First-principles data

compound	space group	system	method	remark	result	experiment
moncheite (platinum ditelluride)	-	(10-10) face, 7.0 Å slab	r2SCAN+SOC	-	density of states N(E) averaged over approximately E_F ± 0.2 eV 0.171 states/eV per atom	-
LiScTe2	R3m	(11-20) face, 9.2 Å slab	PBEsol	-	electron affinity (EA) 3.97 eV	-
Sn3Se5S	R3	sheet, number of layers: 2	HSE06@PBE	doubtful	electron affinity (EA) 5.14 eV	-
Ba4Hf3ZrS12	P-1	-	rev-vdW-DF2	-	electron band mass 0.28 mₑ	-
zinc-blende titanium carbide	-	(110) face, 11.6 Å slab	HSE06	-	IP 3.88 eV	-
ordered Sn1.5GeSi0.5N4	Pm	neutral Sn-site vacancy (V_{Sn}) (site 1 of 3), 28 atoms per supercell, pure elements as reference	r2SCAN+rVV10	doubtful: it includes the strain energy of another functional's geometry	defect formation enthalpy ΔH_f 8.06 eV	-
SrCdSbF	P4/nmm	-	RPBE	-	average volume per atom 25.5 Å3/atom	-
ordered Hf0.25Zr0.25Ti0.5O2	P-4m2	-	PBE	-	average electronic part of the relative permittivity 6.735	-
In	Im-3m	(110) surface, 5.4 Å film	PBEsol	doubtful: it includes the strain energy of another functional's geometry	specific surface energy 0.49 J m-2	In (phase not stated): mean surface energy 0.674 J/m² (high temperature, printed temperature unit doubtful)
TiMoN2	P-3m1	C incorporated on the N sublattice (C_{N}), 1 out of 18	PBEsol	-	density of states N(E) averaged over approximately E_F ± 0.4 eV 0.386 states/eV per atom	-
ordered Si0.5Ge0.375Sn0.125	P3m1	Sb incorporated on the Sn sublattice (Sb_{Sn}), 1 out of 4	PBEsol	-	substitution energy 0.37 eV	-
HfSTe	-	sheet	PBE	-	work function 4.93 eV	-
MgSiO3	-	(100) film, about 10 Å thick (on the ordered crystal's own axes), with Sn for the outermost Si	PBEsol	-	electron affinity (EA) 4.11 eV	-
MoSiC2	P63mc	Sb incorporated on the Si sublattice (Sb_{Si}), 1 out of 8	PBE	-	unit-cell edge length a 3.134 Å; unit-cell edge length c 11.33 Å; doped-site bond distance d_avg, averaged over the 4 nearest neighbours 2.129 Å; atomic volume change ΔΩ/Ω_0 2.603 %	-
HfSSe	C2/m	sheet, number of layers: 3	rev-vdW-DF2	-	IP 6.04 eV	-
HfPtS4	P2/m	sheet, number of layers: 2	HSE06@PBE	doubtful: the cells may differ in a second way, such as a distortion that only some of them made, so their differences needn't come from the stated change	IP 6.61 eV	-
BeAlB	-	(110) film, t ≈ 9 Å, outermost Al atoms replaced with Tl	WC	doubtful	density of states N(E) averaged over approximately E_F ± 0.2 eV 0.333 states/eV per atom	-
β-tin nitride	-	-	r2SCAN	-	elastic modulus C44 35.86 GPa	-
BiSbSeTe2	C2/m	sheet, number of layers: 2	PBE+D3	-	IP 5.10 eV	-
B2Te5	I4/m	Ge incorporated on the B sublattice (Ge_{B}), 1 out of 8	PBE	doubtful: the moment doesn't fit the electron count, so bands are partly filled on this k-mesh	computed energy gap between occupied and unoccupied states 0.000 eV	-
CaPbB4C4	I422	(100) face, 5.4 Å slab	HSE06@PBE	-	electron affinity (EA) 3.68 eV	-
manganese selenate	Cmcm	-	PBEsol	not the ground state	maximum site-projected spin moment 3.991 μ_B	ordered moment 4.76 μB (α, NiSO4 type, for Mn, 5 K, neutron diffraction)
Pb2NbTiO6	Pmm2	-	r2SCAN	-	density of states N(E) averaged over approximately E_F ± 0.4 eV 0.252 states/eV per atom	-
tolbachite (CuCl2)	C2/m	sheet, 1 layer	PBE+D4	-	IP 7.00 eV	-